## TiGaBr6 (R-3)
SevenNet-l3i5 (machine-learned potential) results
bulk modulus B: 20 GPa

## YCd3 (Cmcm), at 2 GPa
r²SCAN+SOC results
density of states within about 0.2 eV of the Fermi energy: 0.506 states/eV per atom

## PbHgS₂ (P2₁/m, no. 11)
r²SCAN+rVV10 results
directionally averaged hole effective mass (harmonic mean): 0.812 m0

## C₁₀H₁₄MgN₄O₈ (P1̄, no. 2), +1.5% biaxial strain in the (001) plane, other dimensions held
SevenNet-l3i5+D3(BJ) (machine-learned potential) results
energy relative to the unstrained structure: 0.499 meV atom⁻¹
half-trace of the in-plane stress tensor (compression negative): 0.568 GPa

## Ba₂AgHg₄Sb₃ (P4̄m2, no. 115)
vdW-DF-cx results
remark: doubtful
density of states within about 0.2 eV of the Fermi energy: 0.376 states/eV per atom

## C₂₀H₈N₂S₄ (P2₁, no. 4), at 6 GPa
rVV10 results
minimum optical phonon frequency ω_min at the Γ point (imaginary modes negative): 25.59 cm^-1

## V (Im-3m), +0.75% uniaxial strain along [111]
MEAM (force field) results
energy relative to the unstrained structure: 0.317 meV atom⁻¹
stress along the uniaxial loading direction (positive for tension): 0.999 GPa

## B₅N₄P (Imm2, no. 44)
PBEsol results
computed band gap: 0.15 eV

## ZnFe₂O₄ (Imma, no. 74)
PBEsol results
total magnetic moment per atom: 0.01 μ_B/atom

## GePb₁₁ (P31m, no. 157)
HSE06 results
density of states within about 0.4 eV of the Fermi energy: 0.272 states/eV per atom

## Na₂SrMnP₂O₈ (P3̄m1, no. 164)
SevenNet-l3i5 (machine-learned potential) results
bulk modulus B: 76 GPa

## CoPd₄Ni₂Au (P4mm, no. 99)
MACE-MPA-0 (machine-learned potential) results
Voigt–Reuss–Hill shear modulus: 61.42 GPa
aggregate Young's modulus Y (VRH): 164.1 GPa
c11: 257.0 GPa
c12: 90.89 GPa
c13: 147.0 GPa
c33: 216.9 GPa

## In₃BAs₄ (Amm2, no. 38)
MACE-MPA-0 (machine-learned potential) results
atomic volume: 25.4 Å³ per atom

## SnS₃ (P4/nmm, no. 129)
PET-OMat-S (machine-learned potential) results
remark: doubtful: it relaxed to a cell whose proportions differ from the given one's by over 8%
atomic volume: 24.7 Å³ per atom

## ordered Hf₀.₇₅Ti₀.₂₅Fe (P4/mmm, no. 123)
PBEsol results
density of states within about 0.2 eV of the Fermi energy: 0.429 states/eV per atom
Voigt–Reuss–Hill shear modulus: 86.31 GPa
aggregate Young's modulus Y (VRH): 225.2 GPa
c11: 361.2 GPa
c12: 104.2 GPa
c13: 108.7 GPa

## ordered Mg₀.₅Hg₀.₅Te₀.₁₂₅S₀.₁₂₅Se₀.₇₅ (Cm, no. 8)
MACE-MPA-0 (machine-learned potential) results
atomic volume: 29.3 Å³ per atom